Simulation summary

Within HSE06, C on Si's site near the interface of nitrided SiO2 on the polar faces of 4H-SiC (3.9 Å into the 4H-SiC from interface 2, the C face, (000-1), of 4H-SiC against nitrided SiO2, at a site bonded to 4 C) (remark: one site in one model; one charge is only metastable; this method missed its lab check; includes rebonding) is found to have an E_vert(+1 → 0) − EV in 4H-SiC of 1.32 eV, a Franck-Condon relaxation energy in charge state 0 after the vertical transition from +1 of 1.60 eV and a mass-weighted structural difference between the equilibrium geometries in charge states +1 and 0 of 3.4 amu^½ Å. Within HSE06, an extra carbon atom in an interstitial position near the Al2O3/SiC(0001) boundary (4H polytype) (2.8 Å into the amorphous Al2O3 from interface 1, the Si face, (0001), of 4H-SiC against Al2O3, bonded to 1 Al + 2 O at charge +2, bonded to 2 Al + 1 H + 1 O at charge -2) (remark: one site in one model; its rebonding leaves an atom further out short of a bond; the defect moves or rebonds away from this site; this method missed its lab check) is found to have an E_vert(-1 → 0) − EV in 4H-SiC of 0.89 eV, a Franck-Condon relaxation energy in charge state 0 after the vertical transition from -1 of 0.98 eV and a mass-weighted structural difference between the equilibrium geometries in charge states 0 and -1 of 2.2 amu^½ Å.